First-principles data

With r²SCAN+rVV10, we obtain for a (10-10)-oriented surface of lanthanum zirconium antimonide La₃ZrSb₅ [P6₃/mcm] (La-terminated, with Sb beneath) a surface energy per unit area of 0.76 J m⁻². With r²SCAN, we obtain for the B2 YMg (111) surface [Pm-3m] (terminated by half a plane of Mg, with Y beneath) a surface energy per unit area of 1.17 J m⁻². Calculations on a (100)-oriented surface of barium zirconium oxide Ba₂Zr₆O₁₃ [C2/m] (terminated by half a plane of O, with Ba beneath) with r²SCAN yield a surface energy per unit area of 0.75 J m⁻². With r²SCAN, we obtain for the (010) surface of Sr3CaGe2 [Ibam] (ending in Sr over Ge) a surface energy per unit area of 0.64 J m⁻². Calculations on a (110)-oriented surface of titanium cobalt boride Ti₃Co₅B₂ [P4/mbm] (terminated by half a plane of Ti, with TiCo₂ beneath) with r²SCAN yield a surface energy per unit area of 2.92 J m⁻². Calculations on the CaNiVO(PO₄)₂ (100) surface [Pnma] (terminated by half a plane of O, with P, Ca, O, O, half a plane of O and V beneath) with r²SCAN+U yield a surface energy per unit area of 1.19 J m⁻². With r²SCAN, we obtain for the V₆SiSb (110) surface [Pm-3] (terminated by half a plane of V, with V beneath) a surface energy per unit area of 2.53 J m⁻². Calculations on the (001) surface of D022 VPt3 [I4/mmm] (ending in half a plane of Pt over VPt) with r²SCAN yield a surface energy per unit area of 2.02 J m⁻². With r²SCAN, we obtain for the intermetallic Mg₅Pd₂ (10-11) surface [P6₃/mmc] (terminated by half a plane of Mg, with Mg and 2 Pd beneath) a surface energy per unit area of 1.01 J m⁻². Calculations on the (20-1) surface of Mg2TaN3 [C2/c] (ending in Mg2TaN3 over Mg2TaN3) with r²SCAN yield a surface energy per unit area of 1.08 J m⁻². Calculations on a (011)-oriented surface of bismuth copper oxide BiCuO₃ [Pnma] (terminated by half a plane of O, with half a plane of Cu, half a plane of O and Bi beneath) with r²SCAN yield a surface energy per unit area of 0.73 J m⁻². Calculations on the (110) surface of ZnGeN2 [I-42d] (ending in N over ZnGe) with r²SCAN yield a surface energy per unit area of 1.94 J m⁻². Calculations on a (100)-oriented surface of barium magnesium bismuth antimonide Ba₂MgBiSb [Cmc2₁] (Ba₂MgBiSb-terminated, with Ba₂MgBiSb beneath) with r²SCAN+rVV10 yield a surface energy per unit area of 0.80 J m⁻². With r²SCAN, we obtain for the strontium hexafluorozirconate (111) surface [Cmme] (terminated by F (out of SrF), with F, F, Sr (out of SrF) and ZrF beneath) a surface energy per unit area of 0.57 J m⁻². Calculations on a (101)-oriented surface of copper magnesium aluminum selenide CuMg₂AlSe₄ [I-42m] (terminated by half a plane of Cu, with Se beneath) with r²SCAN yield a surface energy per unit area of 0.54 J m⁻². With r²SCAN, we obtain for the NaCl-type ytterbium(II) sulfide (110) surface (terminated by half a plane of YbS, with YbS beneath) a surface energy per unit area of 1.02 J m⁻². Calculations on a (100)-oriented surface of lanthanum aluminum antimonide La₂AlSb₄ [P-4m2] (terminated by half a plane of LaSb₂, with LaAlSb₂ beneath) with r²SCAN+rVV10 yield a surface energy per unit area of 0.93 J m⁻². With r²SCAN, we obtain for the (100) surface of TmNiB4 [Pbam] (ending in B (out of TmNiB2) over B, TmNiB (out of TmNiB2) and B) a surface energy per unit area of 2.88 J m⁻². With r²SCAN+U, we obtain for the (11-2) surface of RbCrV2O7 [P2/c] (ending in half a plane of O over half a plane of O and O) a surface energy per unit area of 0.80 J m⁻². With r²SCAN+U, we obtain for a (-111)-oriented surface of calcium iron oxide Ca₂Fe₃O₈ [P-1] (O-terminated, with O and O beneath) a surface energy per unit area of 0.60 J m⁻². Calculations on the (101) surface of LiSrBi [Pnma] (ending in Bi over 2 Sr) with r²SCAN+rVV10 yield a surface energy per unit area of 0.73 J m⁻². Calculations on the C₂H₁₀F₁₀N₂Np₂ (10-1) surface [C2/c] (terminated by F (out of H₂F), with F, 2 H (out of H₂F) and F beneath) with r²SCAN+rVV10 yield a surface energy per unit area of 0.42 J m⁻². Calculations on the trigonal trimagnesium dibismuthide (0001) surface (Mg-terminated, with Bi beneath) with r²SCAN+rVV10 yield a surface energy per unit area of 0.67 J m⁻². Calculations on the NaCl-type thulium monoarsenide (110) surface (TmAs-terminated, with TmAs beneath) with r²SCAN yield a surface energy per unit area of 1.54 J m⁻². With r²SCAN, we obtain for a (001)-oriented surface of zirconium nitride Zr₄N₃ [C2/m] (Zr-terminated, with N, Zr and N beneath) a surface energy per unit area of 2.05 J m⁻². Calculations on the (10-11) surface of O3-NaTiS2 [R-3m] (ending in half a plane of Na over S) with r²SCAN yield a surface energy per unit area of 0.56 J m⁻². With r²SCAN, we obtain for a (001)-oriented surface of yttrium germanide Y₅Ge₄ [Cmce] (terminated by 2 Y, with Ge beneath) a surface energy per unit area of 1.10 J m⁻². With r²SCAN+rVV10, we obtain for the thallium gallium ditelluride (110) surface [I4/mcm] (terminated by half a plane of Tl, with Te beneath) a surface energy per unit area of 0.31 J m⁻². With r²SCAN, we obtain for the intermetallic Y₃Au₂Al (100) surface [P4/mmm] (terminated by half a plane of Au₂Al, with 3 Y beneath) a surface energy per unit area of 1.36 J m⁻². With r²SCAN, we obtain for the ZrCuSiP (100) surface [P4/nmm] (ZrCuSiP-terminated, with ZrCuSiP beneath) a surface energy per unit area of 1.93 J m⁻². With r²SCAN+rVV10, we obtain for the NaCl-type lanthanum monoselenide (111) surface (terminated by half a plane of Se, with La beneath) a surface energy per unit area of 1.27 J m⁻². Calculations on a (010)-oriented surface of strontium iridium oxide SrIrO₄ [Pbcm] (terminated by half a plane of O, with Sr beneath) with r²SCAN yield a surface energy per unit area of 0.82 J m⁻².